1. gas-phase reaction GaBr3(PH3) → GaBr3 + PH3: PBE0-D3(BJ) Ga-P bond length to the leaving ligand in the reactant 2.476 Å, total Wiberg-Mayer bond index to the leaving ligand 0.56, k_rel (relaxed force constant) of the bond undergoing dissociation 67 N/m, Bader charge of the leaving ligand in the reactant 0.21 e, electronic bond dissociation energy without fragment relaxation 107 kJ mol⁻¹